trigonal Mg2Ga2S2Se3 (P-3m1), 2D sheet, 1 layer by r2SCAN+D3(BJ) → EA 3.70 eV
Ag2RuBr6, sheet by HSE12s → EA 6.24 eV
hexagonal LiBaBi (P6_3/mmc), (11-20) surface plane, 7.5 Å film by r²SCAN → EA 3.04 eV
trigonal K6O2Se (P-31m), (11-20) surface plane, 6.9 Å film by r2SCAN+D3(BJ)-ATM → EA 0.93 eV
trigonal Cs3F2Cl (P-3m1), (10-10) surface plane, 11.4 Å film by optB88-vdW → EA 1.68 eV
PbZnTe2, Va_Te^0 defect (next to 3 Pb) in a sheet, 36-atom cell by HISS (remark: doubtful) → EA 4.63 eV
monoclinic In3GaTeSe3 (Pm), 2D sheet, 2 layers by MVS (remark: doubtful) → EA 3.70 eV
orthorhombic RbBeF3 (P2_12_12_1), (001) surface plane, 6.3 Å film by HSE06 → EA 0.61 eV